First-principles data

compound, space group, case, theory, remark, result
NiMnPd₆S₈, P2/m, +1% uniaxial strain along [100], DFT-PBEsol, -, "density of states within about 0.4 eV of the Fermi level 0.296 states/eV per atom; spin polarisation near the Fermi level -32.99 %; largest spin moment on one atom 3.526 μB; energy relative to the unstrained cell 0.415 meV/atom; uniaxial stress, positive in tension 0.824 GPa"
InAuPdZr, F4̄3m, -, DFT-r2SCAN, -, lattice constant a 6.678 Å; density 11.36 g/cm³; mean distance to the nearest neighbour 2.892 Å
K₂TeCl₄Br₂, I4/mmm, -, DFT-HSE06, -, electron effective mass 0.53 m_e
Zr2Ta2C3, C2/m, +1.5% shear strain between [001] and [010], DFT-r2SCAN, -, mean distance to the nearest neighbour 2.199 Å; shortest distance from Ta to its first shell of neighbours 2.157 Å; longest distance from Ta to its first shell of neighbours 2.204 Å
AlCdCsP₂, C2/m, -, r2SCAN+D3(BJ), doubtful: it includes the strain energy of another functional's geometry, formation energy -0.5 eV/atom
KRbCl₂F₁₂, R3̄, -2% biaxial strain in the (11-20) plane, PET-OMat-S (machine-learned potential), -, "energy relative to the unstrained cell 1.382 meV/atom; mean in-plane stress, positive in tension -0.718 GPa"
Sn₂SbTeSe₃, C2, -, DFT-PBEsol, -, volume 29 Å³/atom
ZnRb₂GeSe₄, P4/nbm, -, DFT-r2SCAN, -, volume 29 Å³/atom
MnCa₂O₃, Immm, +2.4% uniaxial strain along [010], DFT-r2SCAN, -, longest distance from O to its first shell of neighbours 2.417 Å; mean transverse strain -0.518 %
Sn₃GeTe₄, P2/c, +1.5% uniaxial strain along [001], DFT-r2SCAN, -, lattice constant a 7.669 Å; lattice constant b 8.962 Å; lattice constant c 7.798 Å; density 6.176 g/cm³; mean distance to the nearest neighbour 2.994 Å; shortest distance from Sn to its first shell of neighbours 3.053 Å
SnZnO₃, R32, on the lattice of ZnPbO3, SevenNet-l3i5 (machine-learned potential), -, shear modulus (Hill average) 24.74 GPa; Young's modulus (Hill average) 68.19 GPa; elastic constant C11 168.0 GPa; elastic constant C12 87.96 GPa; elastic constant C13 39.93 GPa; elastic constant C33 172.6 GPa
Sr₃BaO₃, Ima2, -, DFT-HSE06, -, volume 28 Å³/atom